Relaxed structures from a DFT study of Ca on Mo's site in free-standing monolayer 2H-MoS2

They can include metastable forms and reference structures, such as a clean host or a free molecule. Learned potentials proposed many of the starting structures, and made any amorphous part.

A slab (CaMo35S72, charge -2, net moment 2 μB), relaxed in HSE06:
108
Lattice="18.902 0 0 -9.451 16.3696 0 0 0 19" pbc="T T F"
S 6.298 1.817 7.949
S 9.451 1.818 7.948
S 12.604 1.817 7.949
S 0.001 2.084 7.887
S 7.875 4.544 7.948
S 11.027 4.544 7.948
S -1.589 4.65 7.936
S 1.59 4.652 7.935
S -3.154 7.305 7.941
S 0 7.326 7.937
S 3.155 7.305 7.941
S 6.301 7.271 7.948
S 9.451 7.269 7.947
S 12.602 7.271 7.948
S -4.709 9.993 7.939
S -1.569 10.012 7.938
S 1.569 10.013 7.938
S 4.709 9.993 7.939
S 7.872 9.993 7.95
S 11.031 9.993 7.95
S -6.253 12.681 7.946
S -3.121 12.712 7.938
S 0 12.725 7.938
S 3.121 12.712 7.938
S 6.253 12.68 7.946
S -7.67 15.351 7.896
S -4.638 15.423 7.938
S -1.554 15.449 7.941
S 1.554 15.449 7.941
S 4.639 15.424 7.939
S 7.671 15.351 7.897
S 3.114 1.797 7.987
S 15.787 1.797 7.987
S 4.723 4.544 7.95
S 14.179 4.544 7.95
S 9.451 12.727 7.965
Ca 0.001 0.016 9.506
Mo 4.721 2.723 9.496
Mo 7.876 2.726 9.494
Mo 11.027 2.726 9.495
Mo 14.181 2.723 9.496
Mo -1.578 2.879 9.498
Mo 1.576 2.881 9.498
Mo -3.164 5.506 9.495
Mo 0.001 5.538 9.495
Mo 3.165 5.506 9.495
Mo 6.3 5.453 9.494
Mo 9.451 5.452 9.494
Mo 12.603 5.453 9.495
Mo -4.723 8.191 9.494
Mo -1.575 8.212 9.493
Mo 1.576 8.212 9.493
Mo 4.723 8.19 9.494
Mo 7.876 8.175 9.494
Mo 11.027 8.175 9.494
Mo -6.27 10.881 9.494
Mo -3.135 10.905 9.493
Mo 0 10.916 9.493
Mo 3.135 10.905 9.493
Mo 6.27 10.88 9.494
Mo 9.451 10.901 9.495
Mo -7.819 13.562 9.497
Mo -4.672 13.608 9.495
Mo -1.559 13.629 9.493
Mo 1.56 13.629 9.493
Mo 4.672 13.608 9.495
Mo 7.819 13.563 9.498
Mo -6.193 16.284 9.497
Mo 6.196 16.285 9.498
Mo -3.106 16.358 9.495
Mo 0 16.364 9.494
Mo 3.106 16.358 9.495
S 3.116 1.797 11.007
S 6.3 1.817 11.041
S 9.451 1.818 11.04
S 12.602 1.816 11.041
S 15.786 1.797 11.008
S 4.724 4.545 11.04
S 7.876 4.544 11.04
S 11.027 4.544 11.041
S 14.179 4.545 11.04
S -3.154 7.306 11.047
S 3.155 7.306 11.047
S 6.3 7.271 11.04
S 9.451 7.269 11.041
S 12.602 7.271 11.04
S -4.708 9.993 11.048
S -1.569 10.013 11.047
S 1.569 10.013 11.047
S 4.708 9.992 11.048
S 7.871 9.992 11.04
S 11.031 9.992 11.04
S -6.25 12.679 11.045
S -3.119 12.711 11.049
S 0 12.724 11.047
S 3.12 12.711 11.049
S 6.25 12.678 11.045
S 9.451 12.725 11.029
S -1.553 15.448 11.046
S 1.553 15.448 11.047
S 0.001 2.09 11.113
S -1.59 4.654 11.056
S 1.591 4.655 11.056
S 0 7.328 11.051
S -7.664 15.347 11.104
S 7.665 15.348 11.103
S -4.635 15.422 11.053
S 4.636 15.422 11.052

A slab (CaMo35S72, charge -2), relaxed in HSE06:
108
Lattice="18.902 0 0 -9.451 16.3696 0 0 0 19" pbc="T T F"
S 0.004 2.079 7.914
S -1.596 4.64 7.949
S 1.595 4.646 7.948
S -3.153 7.302 7.947
S 0 7.318 7.945
S 3.153 7.303 7.947
S -4.702 9.987 7.947
S -1.566 10.008 7.947
S 1.567 10.008 7.947
S 4.703 9.987 7.947
S -6.221 12.664 7.946
S -3.11 12.709 7.945
S 0.001 12.722 7.947
S 3.113 12.711 7.945
S 6.222 12.665 7.947
S -7.647 15.327 7.91
S 7.652 15.326 7.912
S -4.629 15.427 7.947
S -1.549 15.449 7.947
S 1.551 15.449 7.947
S 4.634 15.432 7.948
S 3.127 1.808 7.983
S 6.303 1.819 7.956
S 9.451 1.82 7.956
S 12.596 1.819 7.957
S 15.767 1.811 7.979
S 7.877 4.548 7.955
S 11.025 4.548 7.955
S 4.728 4.55 7.956
S 14.174 4.552 7.956
S 6.302 7.275 7.955
S 9.451 7.275 7.955
S 12.6 7.276 7.956
S 7.875 10.002 7.956
S 11.027 10.002 7.956
S 9.449 12.762 7.985
Ca 0 -0.001 9.498
Mo 4.724 2.728 9.501
Mo 7.877 2.73 9.502
Mo 11.023 2.731 9.502
Mo 14.175 2.729 9.501
Mo -1.588 2.849 9.501
Mo 1.575 2.858 9.501
Mo -3.166 5.507 9.501
Mo 0 5.529 9.501
Mo 3.167 5.507 9.501
Mo 6.303 5.458 9.502
Mo 9.451 5.457 9.502
Mo 12.598 5.459 9.502
Mo -4.72 8.187 9.502
Mo -1.574 8.207 9.502
Mo 1.574 8.207 9.502
Mo 4.721 8.188 9.502
Mo 7.876 8.183 9.502
Mo 11.026 8.184 9.502
Mo -6.265 10.873 9.501
Mo -3.129 10.902 9.502
Mo 0.001 10.913 9.502
Mo 3.13 10.903 9.502
Mo 6.266 10.874 9.501
Mo 9.451 10.916 9.501
Mo -7.759 13.572 9.501
Mo -4.659 13.603 9.501
Mo -1.555 13.629 9.502
Mo 1.556 13.63 9.502
Mo 4.662 13.605 9.501
Mo 7.759 13.577 9.501
Mo -6.183 16.31 9.501
Mo 6.189 16.322 9.501
Mo -3.098 16.359 9.501
Mo 0.001 16.364 9.502
Mo 3.099 16.358 9.501
S 3.126 1.808 11.018
S 6.303 1.819 11.046
S 9.451 1.82 11.048
S 12.597 1.819 11.046
S 15.767 1.811 11.023
S 4.728 4.55 11.047
S 7.877 4.548 11.048
S 11.025 4.548 11.048
S 14.174 4.551 11.046
S 6.302 7.275 11.048
S 9.451 7.275 11.048
S 12.6 7.276 11.048
S 7.875 10.002 11.047
S 11.027 10.003 11.047
S 9.449 12.762 11.017
S 0.004 2.077 11.086
S -1.596 4.639 11.054
S 1.595 4.646 11.054
S -3.153 7.302 11.057
S 0 7.317 11.058
S 3.153 7.303 11.056
S -4.702 9.987 11.056
S -1.566 10.008 11.057
S 1.567 10.008 11.057
S 4.703 9.987 11.056
S -6.222 12.665 11.056
S -3.11 12.709 11.059
S 0.001 12.722 11.057
S 3.113 12.711 11.059
S 6.223 12.665 11.055
S -7.648 15.328 11.09
S 7.653 15.326 11.088
S -4.63 15.427 11.055
S -1.549 15.449 11.056
S 1.551 15.449 11.057
S 4.635 15.432 11.054

A slab (CaMo35S72, charge +1, net moment 1 μB), relaxed in rev-vdW-DF2:
108
Lattice="19.0201 0 0 -9.5101 16.4719 0 0 0 19" pbc="T T F"
S 3.168 1.828 7.949
S 6.351 1.837 7.93
S 9.51 1.837 7.928
S 12.676 1.839 7.932
S -0.004 2.084 7.898
S 4.767 4.582 7.93
S 7.931 4.579 7.929
S 11.091 4.577 7.93
S 14.256 4.578 7.929
S -1.61 4.68 7.921
S 1.611 4.668 7.927
S -3.178 7.345 7.925
S 3.176 7.345 7.924
S 6.346 7.318 7.928
S 9.51 7.317 7.93
S 12.675 7.318 7.929
S 0 7.361 7.921
S -4.738 10.047 7.925
S 4.735 10.044 7.925
S -1.579 10.069 7.924
S 1.577 10.067 7.924
S 7.93 10.059 7.932
S 11.092 10.058 7.929
S -6.26 12.737 7.921
S 6.253 12.733 7.919
S -3.135 12.791 7.922
S -0.003 12.803 7.924
S 3.129 12.788 7.923
S -7.706 15.424 7.898
S 7.683 15.416 7.895
S -4.661 15.532 7.927
S 1.556 15.55 7.925
S 4.644 15.521 7.92
S -1.561 15.55 7.924
S 15.872 1.807 7.958
S 9.502 12.845 7.96
Mo 6.389 0.001 9.5
Mo 9.508 0.003 9.5
Mo 12.629 -0.001 9.5
Mo 11.091 2.748 9.5
Mo 14.268 2.748 9.5
Mo 4.764 2.751 9.5
Mo 7.931 2.75 9.5
Mo -1.578 2.886 9.5
Mo 1.604 2.862 9.499
Mo 3.196 5.533 9.5
Mo 6.348 5.493 9.5
Mo 9.511 5.491 9.5
Mo 12.675 5.492 9.5
Mo 15.824 5.53 9.5
Mo -0.001 5.556 9.499
Mo 4.757 8.233 9.5
Mo 7.925 8.232 9.5
Mo 11.094 8.232 9.5
Mo 14.262 8.234 9.5
Mo -1.587 8.254 9.5
Mo 1.586 8.252 9.5
Mo 6.314 10.937 9.5
Mo 12.701 10.94 9.5
Mo -3.155 10.971 9.5
Mo -0.001 10.981 9.5
Mo 3.152 10.968 9.5
Mo 9.513 10.984 9.5
Mo 7.791 13.642 9.501
Mo -7.796 13.661 9.5
Mo -4.699 13.692 9.5
Mo -1.57 13.719 9.5
Mo 1.564 13.718 9.5
Mo 4.694 13.691 9.5
Mo -6.228 16.431 9.5
Mo 6.201 16.401 9.499
Ca 9.504 16.467 9.499
S 15.872 1.807 11.04
S 9.502 12.845 11.041
S 3.167 1.828 11.051
S 6.351 1.837 11.07
S 9.51 1.837 11.072
S 12.676 1.839 11.068
S -0.005 2.084 11.101
S 4.767 4.582 11.07
S 7.931 4.579 11.07
S 11.091 4.577 11.07
S 14.256 4.578 11.071
S -1.609 4.68 11.078
S 1.61 4.668 11.072
S -3.178 7.345 11.074
S 3.176 7.345 11.076
S 6.345 7.318 11.072
S 9.51 7.317 11.07
S 12.675 7.318 11.071
S 0 7.36 11.078
S -4.738 10.047 11.074
S 4.735 10.044 11.075
S -1.579 10.069 11.076
S 1.576 10.067 11.076
S 7.93 10.059 11.068
S 11.092 10.058 11.071
S -6.26 12.737 11.079
S 6.253 12.732 11.081
S -3.135 12.791 11.078
S -0.003 12.803 11.076
S 3.129 12.788 11.077
S -7.706 15.424 11.102
S 7.684 15.416 11.105
S -4.661 15.532 11.073
S 1.556 15.55 11.075
S 4.644 15.522 11.08
S -1.561 15.55 11.076

A slab (CaMo35S72, net moment 2 μB), relaxed in rev-vdW-DF2:
108
Lattice="19.0201 0 0 -9.5101 16.4719 0 0 0 19" pbc="T T F"
S 6.346 1.835 7.93
S 9.51 1.835 7.928
S 12.675 1.835 7.93
S 0 2.089 7.897
S 4.762 4.577 7.93
S 7.928 4.577 7.929
S 11.092 4.577 7.929
S 14.258 4.577 7.93
S -1.609 4.677 7.922
S 1.608 4.676 7.923
S -3.177 7.347 7.923
S 3.176 7.346 7.923
S 6.344 7.318 7.928
S 9.51 7.317 7.929
S 12.676 7.318 7.928
S 0 7.363 7.921
S -4.736 10.048 7.923
S 4.736 10.048 7.923
S -1.578 10.07 7.922
S 1.578 10.07 7.922
S 7.927 10.059 7.929
S 11.093 10.059 7.93
S -6.265 12.741 7.923
S 6.264 12.741 7.922
S -3.134 12.79 7.921
S 0 12.803 7.922
S 3.133 12.79 7.92
S -7.701 15.427 7.896
S 7.701 15.427 7.896
S -4.656 15.526 7.923
S -1.56 15.549 7.923
S 1.559 15.549 7.923
S 4.656 15.527 7.922
S 3.15 1.818 7.957
S 15.87 1.818 7.957
S 9.51 12.834 7.957
Ca 0 0 9.503
Mo 9.51 0 9.498
Mo 4.757 2.746 9.498
Mo 7.928 2.748 9.498
Mo 11.092 2.748 9.498
Mo 14.264 2.746 9.498
Mo -1.589 2.88 9.499
Mo 1.59 2.879 9.499
Mo -3.193 5.535 9.498
Mo 3.193 5.535 9.498
Mo 6.344 5.492 9.498
Mo 9.51 5.49 9.498
Mo 12.676 5.492 9.498
Mo 0 5.559 9.498
Mo -4.756 8.236 9.498
Mo 4.755 8.236 9.497
Mo 7.926 8.231 9.498
Mo 11.094 8.231 9.498
Mo -1.586 8.255 9.498
Mo 1.586 8.255 9.497
Mo -6.313 10.939 9.498
Mo 6.313 10.939 9.498
Mo -3.154 10.97 9.498
Mo 0 10.981 9.497
Mo 3.154 10.97 9.497
Mo 9.51 10.979 9.498
Mo -7.811 13.655 9.499
Mo -4.696 13.692 9.498
Mo -1.568 13.718 9.498
Mo 1.567 13.718 9.498
Mo 4.696 13.692 9.498
Mo 7.811 13.655 9.499
Mo -6.222 16.409 9.499
Mo 6.221 16.408 9.499
Mo -3.12 16.469 9.498
Mo 3.12 16.469 9.498
S 3.151 1.819 11.041
S 15.87 1.818 11.04
S 9.51 12.834 11.04
S 6.346 1.835 11.066
S 9.51 1.835 11.067
S 12.674 1.835 11.066
S 0 2.092 11.103
S 4.762 4.578 11.066
S 7.928 4.577 11.066
S 11.092 4.577 11.066
S 14.258 4.578 11.066
S -1.609 4.678 11.074
S 1.608 4.677 11.074
S -3.176 7.347 11.072
S 3.176 7.347 11.072
S 6.344 7.319 11.067
S 9.51 7.317 11.066
S 12.676 7.318 11.067
S 0 7.363 11.075
S -4.736 10.048 11.073
S 4.736 10.047 11.072
S -1.578 10.07 11.073
S 1.578 10.07 11.073
S 7.926 10.058 11.066
S 11.093 10.058 11.066
S -6.264 12.74 11.074
S 6.264 12.74 11.074
S -3.133 12.79 11.075
S 0 12.803 11.073
S 3.133 12.79 11.075
S -7.698 15.426 11.104
S 7.698 15.426 11.103
S -4.655 15.526 11.074
S -1.559 15.549 11.073
S 1.559 15.549 11.072
S 4.655 15.526 11.074

A slab (CaMo35S72, charge -1, net moment 1 μB), relaxed in rev-vdW-DF2:
108
Lattice="19.0201 0 0 -9.5101 16.4719 0 0 0 19" pbc="T T F"
S 6.34 1.833 7.935
S 9.508 1.833 7.933
S 12.67 1.834 7.934
S 15.851 1.83 7.949
S 0.004 2.073 7.899
S 4.756 4.576 7.933
S 7.924 4.577 7.933
S 11.09 4.578 7.932
S 14.257 4.582 7.933
S -1.609 4.659 7.931
S 1.604 4.675 7.923
S -3.173 7.344 7.924
S 3.174 7.347 7.926
S 6.341 7.32 7.934
S 9.508 7.321 7.934
S 12.676 7.321 7.933
S -0.001 7.36 7.923
S -4.732 10.046 7.926
S -1.575 10.068 7.925
S 1.579 10.07 7.926
S 4.735 10.051 7.927
S 7.925 10.065 7.934
S 11.092 10.065 7.935
S -6.256 12.738 7.924
S 6.264 12.746 7.925
S -3.127 12.787 7.924
S 0.004 12.802 7.926
S 3.136 12.793 7.924
S -7.683 15.417 7.892
S 7.718 15.432 7.901
S -4.649 15.52 7.923
S -1.556 15.547 7.926
S 1.564 15.548 7.925
S 4.672 15.536 7.932
S 3.142 1.807 7.965
S 9.516 12.846 7.964
Mo 4.748 2.745 9.5
Mo 7.925 2.747 9.5
Mo 11.089 2.75 9.5
Mo 14.257 2.749 9.5
Mo -1.608 2.845 9.499
Mo 1.569 2.877 9.5
Mo -3.19 5.536 9.5
Mo 3.188 5.535 9.5
Mo 6.34 5.491 9.5
Mo 9.507 5.492 9.5
Mo 12.673 5.494 9.5
Mo 0 5.557 9.5
Mo -4.751 8.235 9.5
Mo 4.752 8.238 9.501
Mo 7.925 8.236 9.501
Mo 11.093 8.235 9.501
Mo -1.585 8.253 9.5
Mo 1.584 8.255 9.5
Mo -6.306 10.94 9.501
Mo 6.311 10.944 9.501
Mo -3.149 10.967 9.501
Mo 0.002 10.98 9.501
Mo 3.153 10.973 9.501
Mo 9.507 10.986 9.501
Mo -7.8 13.649 9.501
Mo -4.688 13.688 9.501
Mo -1.563 13.715 9.501
Mo 1.57 13.718 9.501
Mo 4.698 13.694 9.501
Mo 7.805 13.675 9.501
Mo -6.21 16.4 9.501
Mo 6.244 16.442 9.5
Ca -9.492 16.463 9.498
Mo -3.117 16.463 9.501
Mo 0.003 16.469 9.501
Mo 3.121 16.467 9.501
S 3.142 1.807 11.036
S 9.516 12.846 11.037
S 6.339 1.833 11.066
S 9.508 1.833 11.068
S 12.67 1.834 11.067
S 15.851 1.83 11.051
S 0.004 2.072 11.099
S 4.756 4.576 11.068
S 7.924 4.577 11.068
S 11.09 4.578 11.068
S 14.257 4.582 11.066
S -1.609 4.658 11.068
S 1.603 4.675 11.076
S -3.173 7.344 11.076
S 3.173 7.346 11.074
S 6.341 7.32 11.068
S 9.509 7.321 11.068
S 12.676 7.321 11.068
S -0.001 7.359 11.077
S -4.732 10.046 11.075
S -1.575 10.067 11.075
S 1.579 10.07 11.076
S 4.735 10.05 11.075
S 7.925 10.065 11.068
S 11.092 10.065 11.066
S -6.256 12.739 11.078
S 6.264 12.746 11.077
S -3.127 12.787 11.078
S 0.004 12.802 11.076
S 3.136 12.793 11.078
S -7.684 15.419 11.108
S 7.719 15.434 11.099
S -4.649 15.52 11.078
S -1.556 15.547 11.075
S 1.564 15.548 11.076
S 4.672 15.537 11.069

A slab (CaMo35S72, charge -2), relaxed in rev-vdW-DF2:
108
Lattice="19.0201 0 0 -9.5101 16.4719 0 0 0 19" pbc="T T F"
S 6.342 1.83 7.931
S 9.51 1.83 7.929
S 12.679 1.83 7.931
S 0 2.081 7.9
S 4.755 4.577 7.931
S 7.926 4.576 7.929
S 11.095 4.576 7.929
S 14.265 4.577 7.931
S -1.605 4.671 7.924
S 1.604 4.67 7.925
S -3.172 7.348 7.921
S 3.172 7.348 7.921
S 6.34 7.321 7.929
S 9.51 7.32 7.929
S 12.68 7.321 7.929
S 0 7.363 7.919
S -4.733 10.051 7.921
S -1.577 10.071 7.92
S 1.577 10.071 7.92
S 4.733 10.051 7.921
S 7.924 10.065 7.931
S 11.097 10.065 7.931
S -6.268 12.748 7.925
S 6.268 12.747 7.924
S -3.134 12.79 7.919
S 0 12.802 7.92
S 3.133 12.79 7.919
S -7.707 15.431 7.9
S 7.709 15.431 7.9
S -4.663 15.526 7.924
S -1.561 15.545 7.921
S 1.56 15.545 7.921
S 4.662 15.526 7.924
S 3.149 1.817 7.959
S 15.874 1.817 7.959
S 9.51 12.837 7.959
Ca 0.001 0 9.501
Mo 4.753 2.744 9.498
Mo 7.927 2.746 9.496
Mo 11.094 2.746 9.495
Mo 14.268 2.744 9.497
Mo -1.588 2.87 9.499
Mo 1.59 2.868 9.499
Mo -3.186 5.541 9.497
Mo 3.186 5.541 9.497
Mo 6.341 5.492 9.496
Mo 9.51 5.491 9.495
Mo 12.679 5.492 9.495
Mo 0 5.563 9.497
Mo -4.749 8.239 9.496
Mo 4.749 8.239 9.496
Mo 7.925 8.235 9.496
Mo 11.096 8.234 9.496
Mo -1.584 8.258 9.496
Mo 1.584 8.258 9.496
Mo -6.304 10.943 9.497
Mo 6.304 10.942 9.497
Mo -3.15 10.971 9.496
Mo 0 10.981 9.495
Mo 3.15 10.971 9.496
Mo 9.51 10.984 9.497
Mo -7.821 13.661 9.499
Mo -4.692 13.691 9.497
Mo -1.566 13.715 9.496
Mo 1.566 13.714 9.496
Mo 4.692 13.691 9.497
Mo 7.82 13.661 9.499
Mo -6.23 16.414 9.5
Mo 6.231 16.412 9.498
Mo -3.119 16.46 9.497
Mo 0 16.465 9.496
Mo 3.118 16.461 9.496
S 3.15 1.819 11.039
S 15.872 1.817 11.037
S 9.51 12.835 11.039
S 6.343 1.83 11.062
S 9.511 1.83 11.062
S 12.678 1.83 11.061
S 0 2.083 11.099
S 4.757 4.579 11.062
S 7.926 4.576 11.062
S 11.094 4.576 11.062
S 14.264 4.577 11.062
S -1.605 4.673 11.071
S 1.605 4.672 11.071
S -3.172 7.349 11.071
S 3.172 7.349 11.071
S 6.34 7.321 11.062
S 9.51 7.32 11.062
S 12.68 7.321 11.062
S 0 7.365 11.074
S -4.732 10.05 11.071
S -1.576 10.071 11.071
S 1.577 10.071 11.071
S 4.732 10.05 11.071
S 7.924 10.064 11.062
S 11.097 10.064 11.062
S -6.267 12.746 11.071
S 6.266 12.746 11.071
S -3.132 12.79 11.073
S 0 12.802 11.071
S 3.132 12.79 11.073
S -7.706 15.43 11.1
S 7.706 15.431 11.099
S -4.661 15.525 11.071
S -1.56 15.545 11.071
S 1.56 15.545 11.071
S 4.661 15.526 11.07
